revPBE predicts that Al₃PAs₂ [I-4m2] has a harmonic average of the effective mass of holes over crystal directions of 0.282 mₑ.
PET-OMAD-S (machine-learned potential) predicts that 3C-AlN has a ΔH_f of -1.47 eV atom⁻¹. In experiments on AlN (P63mc), the formation enthalpy is -76.5 kcal/mol (298 K).
WC gives ordered Hf₀.₅Ti₀.₅O₂ (100) [C2/m] (d_slab = 10.0 Å) (remark: doubtful: it includes the strain energy of another functional's geometry) a surface energy of 1.33 J m⁻².
DFT-PBEsol predicts that a neutral B vacancy defect (Vac_{B}) (site 3 of 3) in hP12-WB₂ [P6₃/mmc] (48-atom simulation cell) has a DOS near E_F (about ±0.4 eV) of 0.278 states/eV per atom.
rev-vdW-DF2 predicts that a sheet of Pt2SSe3 [Cm] (2 layers) has an energy of cleavage of 0.42 J m⁻².
PBE+D3(BJ) predicts that a neutral Cd vacancy defect (Vac_{Cd}) in MgCdZnO₃ [P3m1] (24-atom supercell, referenced to the pure elements) (remark: doubtful: it includes the strain energy of another functional's geometry) has a formation energy of 3.62 eV.
SCAN gives CaMg2 [P63/mmc] a DOS near E_F (about ±0.4 eV) of 0.620 states/eV per atom.
HSE03 predicts that MgO (001) [Fm-3m] (d_slab = 8.4 Å) has a CBM depth below vacuum of 1.50 eV. When MgO (Fm-3m) is measured, the electron affinity is 1 eV.
PBE0 predicts that a P-on-O substitution (P_{O}) (site 3 of 3) in Ruddlesden–Popper Ba₃Zr₂O₇ (on 1 of 14 sublattice sites) has a theoretical maximum gap around the Fermi energy of 1.959 eV, a theoretical electronic gap between occupied and empty levels of 0.000 eV, a total spin magnetic moment of the cell of 1 μB and a maximum local spin moment of 0.383 μB.
PBE+D3(BJ) predicts that Re substituting for Mo in WMoS4 [P-6m2] (1 in 4) (remark: doubtful) has a total spin magnetic moment of the cell of 0.122 μB and a maximum local spin moment of 0.052 μB.
PBE+D3(BJ) predicts that a 2D form of Hf₃SeS₅ [P31m] (2 layers thick) has a nearest-neighbor distance averaged over all atoms of 2.556 Å, a thickness t measured between outermost atomic centres of 8.966 Å and an average interlayer spacing of 5.873 Å.
DFT-PBE gives Ni₂Cu₂Al₃ [C2/m] a DOS near E_F (about ±0.2 eV) of 0.395 states/eV per atom.